formula & space group & case & functional & remark & result \\
\hline
hydroxylated monoclinic HfO2(001), with 7.6 bridging OH per nm² & - & reaction O-H* + AlMe3 → O-AlMe2* + CH4 (first ligand exchange), 1.06 nm² cell & r²SCAN+rVV10 & this method missed its lab check on barriers & forward barrier from the adsorbed state 0.50 eV; E(TS) − E(separated reactants) -1.36 eV; E(TS) − E(adsorbed products) 1.31 eV \\
atomic O adlayer on Si-terminated Mo3Si(110) & - & 1.35 nm² cell & rev-vdW-DF2 & lies above a mixture of thinner and denser layers in rev-vdW-DF2 & Φ(θ = 3.0 nm⁻²) 5.02 eV; mean atoms-in-molecules (Bader) net charge per adsorbate at 3.0 per square nanometre -1.35 e; Φ(θ = 5.9 nm⁻²) 5.30 eV; mean atoms-in-molecules (Bader) net charge per adsorbate at 5.9 per square nanometre -1.35 e; Φ(θ = 8.9 nm⁻²) 5.59 eV; mean atoms-in-molecules (Bader) net charge per adsorbate at 8.9 per square nanometre -1.34 e \\
diamond cubic Si & Fd-3m & B on Si's site next to interstitial Mn, charge 0, spin 2, about Cs symmetry, nucleus: B with 4 Si at 2.08 to 2.15 Å and 1 Mn at 2.25 Å, part of the defect, 2.25 Å from the atom with the most spin & r²SCAN on HSE06 geometries & in a test radical the isotropic part was over 25% off the all-electron value & isotropic ¹¹B hyperfine coupling constant -3.52 MHz; ¹¹B anisotropic hyperfine constant b (A∥ = a + 2b) 0.72 MHz \\
amorphous InGaZnO4 of low density (4.75 g/cm³) & - & O atom (bonded to 1 In, 1 Ga and 1 Zn; 2.88 Å from the defect) at interstitial H (charge -1; as a hydroxyl; nearest metals Zn at 2.5 Å, Zn at 2.5 Å, Zn at 3.2 Å, Ga at 3.6 Å and In at 3.6 Å) & r2SCAN & not checked against measurements; a learned potential made the glass; metals trap two of the electrons, and in HSE06 such forms are almost never as stable as charge +1; without the cell's charged background, about 0.2 eV higher per unit of positive charge; with the core hole its sign may differ & initial-state chemical shift of the O 1s binding energy from its mean in the defect-free film -0.44 eV; O 1s binding energy shift without final-state effects, relative to the same atom in the absence of the defect -0.10 eV \\